Computed values

Within r2SCANh, Ca16Sn15SbO48 (P-1) is found to have a V/N of 12 Å³/atom.
Sn$_{2}$IrLi (Cmcm) was studied in DFT (r2SCAN), where its V/N equals 20 Å³/atom.